Computed values

[HSEsol] Mo5Cu4O17 (P-1): theoretical smallest direct gap = 1.87 eV, mass density = 5.41 g cm⁻³, energy relative to competing phases = 18 meV/atom
[HSE06 hybrid DFT] Al2SrSiO3N2 (P212121): theoretical smallest direct gap = 5.29 eV
[r2SCAN meta-GGA] Zr2NiN2 (I4/mmm): mass density = 7.41 g cm⁻³, energy relative to competing phases = 2 meV/atom, cohesive energy = 6.68 eV atom⁻¹, density of states at the Fermi level = 0.40 per eV per atom
[r2SCAN meta-GGA] GdPt4In (F-43m): bulk modulus K = 176 GPa
[r2SCAN meta-GGA] Ti2Rh3Cu (P-3m1), (11-20) surface: WF = 4.55 eV
[HSE06 hybrid DFT] CuRbO (I4/mmm): theoretical smallest direct gap = 2.78 eV, theoretical energy gap including spin-orbit interaction = 2.76 eV
[r2SCAN meta-GGA] Zn9Cu2Nd (I41/amd) (remark: 4f moments left out): magnetic moment = 0.00 Bohr magnetons per atom
[r2SCAN meta-GGA] CdBi2O4 (P-1): bulk modulus K = 33 GPa